Simulation summary

DFT (r2SCAN) gives NiAl$_3$ (nickel trialuminide) [Pnma] (cementite-type structure, axes c < a < b, in shear on (010) along [001], other stresses relaxed) a volumetric strain at a shear strain of 17.5% of 1.7 % and a volumetric strain at a shear strain of 21% of 2.3 %.
hybrid DFT (HSE06) gives Ge on Al's site next to Y on Al's site in α-Al2O3 [R-3c] (charge 0, spin 1/2, about C3 symmetry, nucleus: O with 2 Al at 1.83 to 1.85 Å, 1 Ge at 2.12 Å and 1 Y at 2.27 Å, 2.12 Å from the atom with the most spin, mean of 3 alike) (remark: this charge is never the stable one) a ¹⁷O isotropic hyperfine coupling constant of -69.8 MHz, an axial component of the ¹⁷O hyperfine tensor, (A∥ − A$_{iso}$)/2 of -11.3 MHz, an oxygen-17 quadrupole coupling constant (QCC) of 3.23 MHz, a quadrupolar asymmetry parameter η$_Q$ of 0.63, a spin density integrated over the atom's Voronoi cell of 0.069 electrons and a s-projected spin magnetization within the atom's PAW sphere of 0.008 electrons.
hybrid DFT (HSE06) predicts that O on N's site next to Si on Al's site in wurtzite AlN [P63mc] (charge -1, spin 1/2, about Cs symmetry, nucleus: N with 3 Al at 1.88 to 1.91 Å and 1 Si at 1.96 Å, 1.96 Å from the atom with the most spin, mean of 2 alike) has an a$_{iso}$(¹⁴N) of 35.1 MHz, an axial part b of the ¹⁴N hyperfine interaction (A∥ = a$_{iso}$ + 2b) of 1.98 MHz, a ¹⁴N quadrupole coupling constant e²qQ/h of 1.04 MHz, a quadrupolar asymmetry parameter η$_Q$ of 0.42, a spin density integrated over the atom's Voronoi cell of 0.053 electrons and a s-projected spin magnetization within the atom's PAW sphere of 0.011 electrons.
DFT (PBEsol) predicts that the band of the Si-O stretch of OH bonded to Si (mixed with the motion of the slab's own bonds; the lower in wavenumber of 2 such; 4 modes per cell) at the reacting site before the step O-H* + SiMe2(NMe2)2 → O-SiMe(NMe2)2* + CH4 on amorphous SiO2 with 4.1 OH per nm² (1.5 nm² cell) (remark: such values missed their lab check in r2SCAN+rVV10; one small patch, and a learned potential made the glass) has an intensity-weighted harmonic frequency ΣI_iω_i/ΣI_i of 944 cm-1.
r²SCAN+rVV10 predicts that the reaction O-H* + SiH2(NEt2)2 → O-SiH2(NEt2)* + HNEt2 (first ligand exchange) on hydroxylated wurtzite ZnO(10-10), with 3.0 terminal OH, 3.0 bridging OH and 3.0 H2O per nm² (1.34 nm² cell) has a Si-O internuclear distance across the new bond in the optimized product structure of 1.71 Å.
HSE06 on r²SCAN geometries gives a Zn atom (bonded to 4 O; 2.57 Å from the defect) at an O vacancy holding two H (charge +2; as one H on metal and a hydroxyl; the missing O was bonded to 2 In and 2 Zn; nearest metals In at 2.1 Å, In at 2.2 Å, Zn at 2.6 Å, Zn at 3.1 Å and Zn at 3.2 Å) in amorphous In-Ga-Zn oxide (In:Ga:Zn = 2:1:3) (remark: such values missed their lab check; a learned potential made the glass) an electric quadrupole interaction constant C_Q(⁶⁷Zn) of -23.5 MHz.
RPBE + transition-state theory with r²SCAN vibrations gives V_Mo–V_Si complex in MoSi$_2$ (molybdenum disilicide) [I4/mmm] (remark: the same calculation in r2SCAN missed its lab check on diffusion in compounds; a lower path may exist; uses lower magnetic states in which it wasn't relaxed; an unusually large prefactor, for which the harmonic approximation is untested) a log10 of the defect diffusivity in the basal plane in cm²/s at 300 °C of -31.7.
hybrid DFT (HSE06) predicts that zinc-site ruthenium (Ru$_{\mathrm{Zn}}$) in ordered Mg$_{0.25}$Zn$_{0.75}$Se [P$\bar{4}$3m] (an ordered alloy) (remark: less sure for a partly filled d or f shell; the host's gap may be too narrow) has a (1+/2+) thermodynamic transition level above the valence band edge of 0.41 eV, a (1+/2+) thermodynamic transition level below the conduction band edge of 2.23 eV, a (0/1+) thermodynamic transition level above the valence band edge of 0.83 eV, a (0/1+) thermodynamic transition level below the conduction band edge of 1.81 eV, a (1-/0) thermodynamic transition level above the valence band edge of 2.06 eV and a (1-/0) thermodynamic transition level below the conduction band edge of 0.58 eV.
rev-vdW-DF2 gives TiCpCl3 adsorbed on Al-terminated γ-TiAl(110) precovered with 7.3 CH3 per nm² (1.37 nm² cell) (remark: the surface itself rearranges; the layer rearranges into a lower form than its reference) a minimum adsorbate–surface Cl–Al distance of 2.54 Å, a maximum Ti-C bond length within the adsorbate of 2.39 Å, a r$_{max}$(C–C), adsorbate-internal bonds of 1.42 Å and a maximum Ti-Cl bond length within the adsorbate of 2.37 Å.
B3LYP-D4/C-PCM gives the third transition state in the aqueous cleavage of the Si-O bond of Si(NH2)2(OH)-OSiH3 (a cluster model of silicon oxynitride) by H3PO4 with H3O⁺ (3 further explicit waters, etchant at 1 mol/L, its parts already together, associative path; at this point: H transfer) a Si–O(leaving group) distance of 1.629 Å and a modulus of the imaginary frequency ω$_i$ of 914 cm-1.
DFT (r2SCAN) gives polar orthorhombic (Pca21) Hf$_{0.5}$Zr$_{0.5}$O$_2$ with Sc on 3.12% of the cation sites and H on 1.56% of the anion sites (stress-free, one quasi-random Zr16Hf15ScO63H cell, uniform polarization reversal with oxygen crossing the cation planes, through Pbcm) (remark: not checked against measurements) a ferroelectric switching barrier of 156.4 meV per formula unit, an energy offset of the reversed-polarization state from the starting state, without dopant migration of 0.7 meV per formula unit and a spontaneous polarization P$_s$ (half the switched charge along c) of 67.8 μC/cm2.
RPBE-D3//r²SCAN+rVV10 predicts that aniline adsorbed on bare diamond(100), with symmetric dimers (2×1) (coverage 0.99 per nm², intact) (remark: the same calculation in r2SCAN+rVV10 missed its lab check) has an adsorption energy, negative when adsorption is favourable of -5.27 eV.
DFT (r2SCAN) gives Ni substituting for Si at the Σ5 (310)[001] symmetric tilt grain boundary in fluorite CoSi2 (substituting on the most compressed Si site, one solute atom per 0.89 nm²) (remark: not checked against measurements) an impurity segregation energy with respect to a substitutional lattice site in bulk CoSi$_2$ (negative if bound) of 0.05 eV.
HISS + transition-state theory with r²SCAN prefactors gives interstitial H in a-InGaZnO$_4$ at a reduced density of 5.24 g/cm³ (168-atom sample no. 1) (remark: a learned potential made the glass; the activation energy is too high, to judge by measurements) a log10 of the Arrhenius prefactor of the diffusivity in cm²/s for charge +1 between 100 and 400 °C of -0.6.
DFT (r2SCAN) predicts that interstitial H next to interstitial O in beta-Ga2O3 [C2/m] (net spin 1 μB at charge +2 and 0 μB at charge +1) (remark: the pair isn't bound at some charges; this method missed its lab check) has a (1+/2+) thermodynamic transition level above the valence band edge of 0.06 eV and a (1+/2+) thermodynamic transition level below the conduction band edge of 2.96 eV.
PBEsol on r²SCAN+rVV10 geometries predicts that perovskite BaZrO$_3$ with 1 In and 1 Ta both substituting for Zr per 8 formula units (lowest arrangement found, stress-free, space group P-1, pseudocubic axes a ≤ b ≤ c) (remark: not checked against measurements; its symmetry isn't settled) has a mean Born effective charge Z*$_{aa}$ of Ta of 7.23 e, a bb component of the Born effective charge tensor averaged over Ta sites of 7.23 e, an average c-axis Born charge of tantalum of 6.57 e, a mean Born effective charge Z*$_{aa}$ of In of 3.83 e, a bb component of the Born effective charge tensor averaged over In sites of 3.83 e and an average c-axis Born charge of indium of 4.02 e.